DFT results

| crystal | space group | system | method | wire-grid extinction ratio at 365 nm [dB] | wire-grid transmittance at 365 nm [%] |
|---|---|---|---|---|---|
| orthorhombic MnCoB₃ | Cmcm | - | Meep, on r2SCAN | 26.0 | 65 |
| monoclinic Cu₂HgSnTeS₃ | Cm | - | Meep, on r2SCAN | 16.6 | 73 |
| Hf4GaN2 | Cmcm | gap: HSE06, wavelength: 365, period: 40, width: 12, height: 150 | Meep, on r2SCAN | 26.0 | 81 |
| monoclinic In₂V₂O₇ | C2/m | gap: G0W0, wavelength: 365, period: 100, width: 30, height: 150 | Meep, on r2SCAN+U with the gap of VASP's G₀W₀@r2SCAN | 1.7 | 90 |
| orthorhombic Ca₂InN | Cmcm | - | Meep, on r2SCAN | 20.1 | 64 |
| hexagonal Ra₂Mn₂Bi₂O | P6₃/mmc | - | Meep, on r2SCAN+rVV10 with the gap of HSE06 | 22.6 | 66 |
| trigonal BiCrTeO₆ | P-31c | - | Meep, on r2SCAN with the gap of HSE06 | 0.1 | 96 |
| Fe6Ga | R-3m | - | Meep, on r2SCAN+rVV10 | 31.4 | 66 |
| Ni2Ga | P63/mmc | - | Meep, on r2SCAN | 20.6 | 65 |
| cubic TlLa₄Te₃ | Pm-3m | - | Meep, on r2SCAN+rVV10 | 13.0 | 73 |
| orthorhombic Mg₃Zr₅ | Pmm2 | - | Meep, on r2SCAN | 27.5 | 67 |
| monoclinic Cu₂ZnSnTe₂Se₂ | C2 | - | Meep, on r2SCAN+rVV10 with the gap of HSE06 | 14.9 | 74 |
| β-Nb₂N | - | - | Meep, on r2SCAN | 35.3 | 65 |
| hcp Co | P63/mmc | - | Meep, on r2SCAN | 28.7 | 72 |
| monoclinic Ba₂Ni₅Si₄ | C2/m | - | Meep, on r2SCAN | 19.3 | 65 |
| monoclinic Y₃FeGe₃ | C2/m | - | Meep, on r2SCAN | 28.4 | 65 |
| trigonal Ta₂VSe₆ | P-31m | gap: HSE06, wavelength: 365, period: 100, width: 30, height: 150 | Meep, on r2SCAN+rVV10 | 14.7 | 73 |
| NiIr3O6 | P2/m | - | Meep, on r2SCAN | 12.4 | 75 |
| monoclinic YSc₂O₄ | Pm | gap: HSE06, wavelength: 365, period: 100, width: 30, height: 150 | Meep, on r2SCAN | 2.6 | 84 |
| monoclinic WO₂F | C2/c | - | Meep, on r2SCAN+U with the gap of HSE06 | 4.2 | 74 |
| triclinic SrCaCu(PO₄)₂ | P-1 | - | Meep, on r2SCAN+U with the gap of HSE06 | 0.0 | 96 |
| Mg6NiTe2 | P-62m | - | Meep, on r2SCAN+rVV10 | 25.8 | 66 |
| orthorhombic Ho₃SiS₂ | Immm | - | Meep, on r2SCAN | 19.0 | 67 |
| hexagonal Nd₇Pt₃ | P6₃mc | - | Meep, on r2SCAN | 19.9 | 64 |
| hexagonal Sr₃In | P6₃/m | gap: HSE06, wavelength: 365, period: 100, width: 30, height: 150 | Meep, on PBEsol | 14.0 | 58 |
| monoclinic InAs₂Se₆ | C2/c | - | Meep, on r2SCAN+rVV10 | 21.1 | 67 |
| SrLaIr | P21/m | - | Meep, on r2SCAN | 21.8 | 65 |
| orthorhombic PdCu₅Ga₂ | Pbam | - | Meep, on r2SCAN | 18.4 | 62 |
| tetragonal RuIr₄ | I4/m | - | Meep, on r2SCAN | 34.0 | 75 |
| Sc5BiSb4 | C2/m | - | Meep, on r2SCAN | 31.1 | 65 |
| HfZr3C4 | R-3m | - | Meep, on r2SCAN | 23.5 | 66 |
| hexagonal Ho₂RuIr₃ | P6₃/mmc | - | Meep, on r2SCAN | 32.6 | 67 |